DFT results

| Formula | Space group | System | Functional | Surface energy γ [J m-2] |
|---|---|---|---|---|
| Bi2GeTe4 | R-3m | (0001) surface | r2SCAN+D4 | 0.1 |